First-principles data

We ran r²SCAN+rVV10 on TiTa2O7 (space group I-4m2, tetragonal) and found that its calculated bandgap energy is 2.10 eV.
We ran r²SCAN ΔSCF with a full core hole on a surface of HO–Si(NH)–NH–Si–SH dimers strained by −1% and found that its O 1s binding energy shift is -0.29 eV and its right-atom Si 2p core level shift is 1.30 eV.
We ran hybrid DFT (HSE06) on ZnTiF6 (space group R-3) and found that its calculated bandgap energy is 6.47 eV.
We ran HSE06 defect energies in mass action on Nb-doped WS2 (10^18 cm⁻³) grown at 900 °C with an anion share of 0.65 and found that its log₁₀(p/cm⁻³) is 17.05 and its supersaturation of the dopant is -1.18 eV.